Calculated properties

monoclinic gallium oxide, substitutional P on the O site, on the O site with 3 Ga neighbours at a mean 1.87 Å, net spin 1 μB at charge +2 and 0 μB at charge +1, in a metastable form at charge +2 by DD-r2SCAN (remark: one charge is never the lowest (negative U); such values missed their lab check) -> vertical optical emission energy, conduction band to defect, charge +2 before capture 2.54 eV, vertical defect-to-conduction-band transition energy, initial charge +1 4.92 eV
gaseous Rh(SiH3)(CO)3, name: tricarbonyl(silyl)rhodium by binary-encounter-Bethe (BEB) theory on G0W0 levels//ωB97X-D3(BJ) (remark: not checked against measurements) -> k_ion (Maxwellian electrons, k_BT = 2 eV) 6.8e-16 m³/s, k_ion (Maxwellian electrons, k_BT = 3 eV) 4.8e-15 m³/s, k_ion (Maxwellian electrons, k_BT = 5 eV) 2.8e-14 m³/s, k_ion (Maxwellian electrons, k_BT = 10 eV) 1.4e-13 m³/s
reaction Ni(dmap)2* → Ni(CH3N(CH3)CHCH(CH3)O)(dmap)* + H* on Ni/Si-terminated NiSi(111) precovered with 2.6 Si per nm², 1.54 nm² cell, dmap: 1-dimethylamino-2-propoxide by rev-vdW-DF2 (remark: this method missed its lab check on clean surfaces' barriers; the clean surface was searched harder than the layer; it binds differently on the clean surface) -> difference in gas-referenced transition-state energy between the covered and clean surfaces (covered − clean) 2.91 eV
post-reaction complex of the gas-phase protolysis ReF6 + N2H4 → Re(NH2NH)F5 + HF, doublet by PW6B95-D3(BJ)//ωB97X-D3(BJ) (remark: not checked against measurements; spin-contaminated; strong spin-orbit coupling is left out) -> relative enthalpy at 298 K (vs. separated reactants) -129.5 kJ/mol
sinoite (disilicon dinitride oxide), O–N defect pair (O_N–N_O), in its lowest form at each charge by r2SCAN (remark: the supercell may bias an open shell's anisotropy; not checked against measurements) -> dΔE_f/dε for (001) in-plane biaxial strain (positive in tension), q = +1, ε_F = 0 at the VBM 1 meV/%, dE_f/dε (uniaxial stress ∥ [100], tensile ε > 0, q = +1, E_F = E_VBM) -8 meV/%
crystalline LaCl3 (P63/m), etch reaction LaCl3(s) + 2 HBr(g) → LaClBr2(g) + 2 HCl(g) by rev-vdW-DF2//r2SCAN+rVV10 (remark: only r2SCAN+rVV10 has a lab check's verdict) -> overall ΔE per removed atom 3.11 eV
monoclinic hafnium oxide (No. 14), Sc–F defect pair (Sc_Hf–F_O), in its lowest form at each charge by r2SCAN (remark: the supercell may bias an open shell's anisotropy; not checked against measurements) -> dΔE_f/dε for (001) in-plane biaxial strain (positive in tension), q = -1, ε_F = 0 at the VBM -37 meV/%, dE_f/dε (uniaxial stress ∥ [100], tensile ε > 0, q = -1, E_F = E_VBM) -71 meV/%
magnesium aluminate spinel, substitutional W on the Al site by DD-RSH-CAM -> ZPL energy for electron capture by the +2 charge state 5.15 eV, Franck-Condon shift d_FC for capture of an electron by a center of charge +2 1.34 eV, average phonon energy for electron capture in charge state +2 91 meV, S (Huang–Rhys, lower bound) for e⁻ capture at q = +2 14.7, classical barrier for nonradiative electron capture in the +2 charge state 2.70 eV, PL peak position for radiative electron capture by the +2 charge state 3.81 eV
reaction 5 MoOCl4(g) + 13/3 Si3H8(g) → Mo5Si3(s) + 5 SiCl4(g) + 5 SiO(g) + 52/3 H2(g) by rev-vdW-DF2 (remark: this method missed its lab check, putting depositions too far uphill) -> reaction energy without zero-point or thermal corrections -9.60 eV, reaction free energy at 200 °C with each gas at 1 bar -19.58 eV, reaction free energy at 300 °C with each gas at 1 bar -21.46 eV, reaction free energy at 400 °C with each gas at 1 bar -23.34 eV
HfZrO4 (Cmmm), La on Zr's site by r2SCAN with HSE06 band edges (remark: the carriers may be the host's own; a charge may not be stable; this method missed its lab check) -> upper limit of the stable charge-state range 1 e
Al-Nb co-doped m-HfO2 (P21/c), 6.25 cat% Al and 6.25 cat% Nb, clamped to the polar phase's (001) plane at 0% biaxial strain, in its own lowest orientation, one quasi-random Hf28Al2Nb2O64 cell by PBEsol (remark: not checked against measurements) -> ΔE vs. polar Pca21 film -44.6 meV per formula unit
4H-SiC (P63mc), S on Si's site, 4H polytype, charge +2, C3v symmetry, atom: the defect's S, with 4 C as neighbours by r2SCAN -> single-atom spring constant k_max along the stiffest direction with all other atoms clamped 27.8 eV/Å², on-site IFC (intermediate axis, other atoms fixed) 27.5 eV/Å², self-force constant along the softest principal axis with the rest of the lattice frozen 27.4 eV/Å²
the aqueous cleavage of the Si-N bond of Si(OH)3-NHSi(NH2)3 (a cluster model of silicon nitride) by acid hydrolysis with H3O⁺, 3 further explicit waters, etchant at 1 mol/L, associative path by B3LYP-D4/C-PCM (remark: this method missed its lab check; ωB97M-V's Si-N barriers are far below those from measured etch rates) -> free energy rise between the two structures that determine the ωB97M-V barrier (25 °C) 67.6 kJ/mol
amorphous indium gallium zinc oxide with an atomic ratio of In:Ga:Zn = 1:4:1, O atom (neighbours Zn at 1.88 Å (which has 4 O), Ga at 1.88 Å (4 O), Ga at 1.90 Å (5 O); 2.03 Å from the defect) at an O vacancy (charge +2; the missing O was bonded to 1 In, 2 Ga and 1 Zn; nearest metals Ga at 1.9 Å, Zn at 2.2 Å, In at 2.3 Å, Ga at 2.4 Å and Ga at 3.5 Å) by r2SCAN (remark: such values missed their lab check; a learned potential made the glass; includes a lasting rearrangement of the glass) -> ¹⁷O C_Q 6.30 MHz, EFG asymmetry parameter η 0.39
a bilayer of GaSe-type In2SSe (S-In-In-Se from the bottom) on GaSe-type In2SSe (Se-In-In-S from the bottom) in AbbA BaaB stacking, sites lettered from the bottom, anions in capitals by r2SCAN+rVV10 (remark: not checked against measurements) -> top of the valence band at 0.17 of the distance from Γ to M referred to the vacuum level above -6.092 eV, layer 1 character of the valence-band maximum (bottom layer = 1) 50 %, layer 2 character of the valence-band maximum (bottom layer = 1) 50 %, CBM energy at the Γ point referenced to the top-surface vacuum level -4.371 eV, projected weight of the lowest-energy conduction band state on layer 1 from the bottom 50 %, projected weight of the lowest-energy conduction band state on layer 2 from the bottom 50 %
(111)-oriented polar orthorhombic HfO2 (space group Pca2_1) between short-circuited (0001)-oriented ruthenium electrodes, 6 cation planes thick, hcp Ru strained to fit the film, abrupt single-domain model, polarization counted from cubic fluorite, polarized from bottom to top, with one O vacancy just above cation plane 4 from the bottom (by its place in the cubic fluorite), on a site that is fourfold in the bulk, one per 45 Å², neutral cell, planes counted from the interface that the polarization points away from by r2SCAN+rVV10 (remark: not checked against measurements) -> local band energy relative to E_F in cation plane 1, with the defect minus without -0.01 eV, local band energy relative to E_F in cation plane 2, with the defect minus without -0.05 eV, local band energy relative to E_F in cation plane 3, with the defect minus without -0.09 eV, local band energy relative to E_F in cation plane 4, with the defect minus without 0.13 eV, local band energy relative to E_F in cation plane 5, with the defect minus without -0.05 eV, local band energy relative to E_F in cation plane 6, with the defect minus without -0.02 eV
initially bare ZrN(100), after replacing 9.5 N per nm² by 2 O each, removal of one surface atom as Zr(g), 0.84 nm² cell by r2SCAN+rVV10 (remark: not checked against measurements; a rebuilt layer, which a real surface needn't reach; an upper bound; the slab may be too thin) -> E_removal (easiest site found, any ligands from the surface) 8.07 eV
H-Si(111) surface with each top Si atom singly terminated, etch step (*Si)SiI3 + HI(g) → *SiH + SiI4(g) (HI breaking the last Si-Si back bond; once the site has reacted with 2 HI), 1.15 nm² cell by r2SCAN+rVV10 (remark: other bonds change too) -> ZPE correction to E_a (adsorbed state → TS) -0.03 eV, zero-point energy difference, transition state minus isolated reactants -0.02 eV
monoclinic zirconia (No. 14), Nb–Ge defect pair (Nb_Zr–Ge_Zr), charge -2, spin 1/2, about C1 symmetry, nucleus: O with 1 Nb at 2.02 Å and 2 Zr at 2.11 to 2.16 Å, 2.02 Å from the atom with the most spin by r2SCAN on HSE06 geometries (remark: in a test radical the isotropic part was over 25% off the all-electron value) -> ¹⁷O isotropic hyperfine coupling constant -0.30 MHz, anisotropic part b of the ¹⁷O hyperfine interaction (A∥ = a_iso + 2b) -3.59 MHz
the aqueous cleavage of the Y-O bond of Y(OH)F(H2O)-OY(OH)2(H2O) (a cluster model of Y2O3) by HF2⁻, 3 further explicit waters, etchant at 1 mol/L, a path on which the metal first binds the new group by ωB97M-V/SMD//B3LYP-D4 (remark: this method missed its lab check; the metal has fewer neighbors than in many solids, so may react far more easily than its film; the metal may hold too few waters; ωB97M-V's barriers on metals are below measured ones; forms with a further bridge, which can be much lower, were left out) -> gas-phase ΔE_el part of the activation Gibbs energy at 25 °C 116.1 kJ/mol, implicit solvation term in ΔG‡ (25 °C) -56.6 kJ/mol, zero-point correction to the Gibbs free energy barrier at 25 °C -9.0 kJ/mol, thermal enthalpy part of the Gibbs energy barrier at 25 °C 1.5 kJ/mol, −TΔ‡S (25 °C) -3.3 kJ/mol
bare C54-TiSi2(001), F atom (bonded to Si, and to Ti of the surface) of intact adsorbed SiF2, coverage 0.64 per nm² by r2SCAN ΔSCF on r2SCAN+rVV10 geometries (remark: not checked against measurements; the thin slab distorts; the surface is metastable, as it has a lower form; a bond of the surface opens) -> F 1s binding energy shift relative to F bonded to Si in gas-phase SiF2 (work function of the adsorbate-free surface added) -3.42 eV, F 1s BE shift, initial-state part (adsorbate-free surface WF added, reference: F bonded to Si in gas-phase SiF2) -0.14 eV, F 1s BE shift due to final-state effects, referenced to F bound to Si in SiF2 vapor (WF of the adsorbate-free surface added to the BE) -3.28 eV
ZrC (Fm-3m), Pt migration by the vacancy mechanism, on C's site, paired with a vacancy of C, rich limits set by the pure elements or spontaneous vacancies, ignoring other compounds by PBEsol on r2SCAN geometries (remark: the same calculation in r2SCAN missed its lab check; diffusion in real samples may be far faster) -> E_a for diffusion, equilibrium c_v, Zr-rich 3.07 eV, E_a for diffusion, equilibrium c_v, C-rich 4.04 eV
hydroxylated α-Al2O3(0001) with a bridging OH density of 15.3 nm⁻², band of the C-H stretch of CH bonded to two C (5 modes per cell) at the reacting site after the step O-H* + SiPh(OMe)3 → O-SiPh(OMe)2* + MeOH, 1.4 nm² cell by rev-vdW-DF2 (remark: the product may have lower forms) -> ⟨d⟩ of the stretching bonds 1.095 Å
Ru(0001), with a quarter layer of O in hcp hollows (2×2), band of the C-H stretch of CH2 bonded to C and Ru (the higher in wavenumber of 2 such; one mode per cell) at the reacting site after the step Pt(MeCp)Me3 → C9H15Pt* + H* (Pt(MeCp)Me3 dissociates at a C-H bond of the ring's methyl), 1.0 nm² cell by rev-vdW-DF2 (remark: such values missed their lab check in r2SCAN+rVV10; the product may have lower forms) -> vibrational frequency in the harmonic approximation 2966 cm⁻¹
monoclinic HfO2(001) sandwiched between Ti3AlC(001) electrodes, C atom (bonded to 5 Ti at 2.02 to 2.09 Å and 1 Al at 2.07 Å; bonded to the added Al; 2.1 Å into the electrode from the electrode's outer plane) at Al on Ti's site (in the electrode's outer plane) in a stack by r2SCAN ΔSCF (remark: atoms' shifts narrowly missed their lab check; one small model of the interface; the stack's own moments are left out) -> C 1s binding energy shift with respect to the same atom without the defect 0.07 eV
reaction Si3H8* → SiH3SiH2* + SiH3* on Si-terminated PtSi(011) (axes b < a < c) precovered with 6.3 Cl per nm², 1.58 nm² cell by harmonic transition-state theory on RPBE//rev-vdW-DF2 -> log10 of the unblocked reaction probability per gas-surface encounter at 300 °C (no blocking by the layer) -33.2
zinc-blende InP (F-43m), P on In's site next to Sn on In's site, in its lowest form at each charge by HSE06 -> relaxation volume of the defect with charge +1, electron chemical potential at the VBM -10.2 Å³, relaxation volume ΔV_rel of the +1 charge state, Fermi energy at the conduction band edge 4.0 Å³, (dE_f/dε_∥)_min over orientations, (001) biaxial strain, tension positive, q = +1, E_F = E_VBM 30 meV/%, largest (most positive) strain derivative of the formation energy among defect orientations, (001) biaxial tension, charge state +1, Fermi level at the valence band maximum 46 meV/%, dE_f/dε for uniaxial stress ∥ [110] (ε > 0 in tension, q = +1, E_F = E_VBM, min. over orientations) -22 meV/%, max. dE_f/dε over orientations (uniaxial stress ∥ [110], tensile ε > 0, q = +1, E_F = E_VBM) 54 meV/%
adsorbate-free rutile-type TiO2(110), ordered monolayer of the thiol C6H6S (R-SH → RS* + H*, R = phenyl, H* on a surface anion), 2.61 molecules per nm², 1 per cell by rev-vdW-DF2 (remark: this kind of calculation missed its lab check; sensitive to the slab's thickness) -> monolayer height, measured from the uncoated surface's highest atom to the molecules' highest atom with H omitted 3.7 Å
Si0.5Ge0.5(100) with coadsorbed OH (on every dimer Si) and H (on every dimer Ge) in an alternating-side pattern along the row, etch step (*GeH)(*Si)2Si(OH) + HCl(g) → (*GeH)(*Si)2SiCl + H2O(g) (HCl replacing OH), at the Si that starts bonded to O at 1.66, Si at 2.35, Si at 2.36 and Ge at 2.47 Å, whose 1.66 Å bond breaks, 1.22 nm² cell by r2SCAN+rVV10 (remark: one random arrangement of the alloy) -> Si-Cl distance at the transition state (a bond that the reaction forms) 2.39 Å, O-H distance at the transition state (a bond that the reaction forms) 0.98 Å, scissile Cl–H bond length in the transition structure 2.17 Å, scissile Si–O bond length in the transition structure 2.01 Å
SiO2(101) surface (α-cristobalite) bearing 4.9 OH/nm² as single silanols, reaction O-WCl4* + Si2H6 → O-WHCl3* + SiH2(SiH3)Cl (ligand swap with a co-reactant; following O-H* + WCl5 → O-WCl4* + HCl; the grafted W is bonded to one O and one OH of the surface), 1.63 nm² cell by transition-state theory on r2SCAN+rVV10 (remark: not checked against measurements; the reference surface relaxed to a lower form) -> common logarithm of the rate constant in s⁻¹ for the adsorbed reactant to cross the barrier at 300 °C 4.7, common logarithm of the rate constant in s⁻¹ for the adsorbed reactant to cross the barrier at 400 °C 5.9
aluminum nitride (No. 186), recoiling Al atom, wurtzite structure, bonded to 4 N, 192-atom cell at 0 K, kicked about 3° off [0001], 3° from pointing at a bonded neighbour, on a line that passes 0.1 Å from the N atom 1.9 Å ahead, one trajectory after a recoil of 106 eV by r2SCAN molecular dynamics -> PE at 405.05 fs, referenced to the perfect lattice 34.78 eV, PE at 608.88 fs, referenced to the perfect lattice 26.93 eV
0.5 ML O(3-fold hollow)/Mo(110)-(2×1), Si atom (bonded to 4 O) of intact adsorbed Si(OEt)4, coverage 0.89 per nm² by r2SCAN on r2SCAN+rVV10 geometries (remark: at best metastable, as a reacted form is lower) -> Q_Bader of Si (ground state) 3.19 e, net Bader charge of the core-ionized silicon atom, core-hole charge included 3.37 e, screening electrons gained by the adsorbate with the core hole (Bader count, which overstates charge transfer) 0.32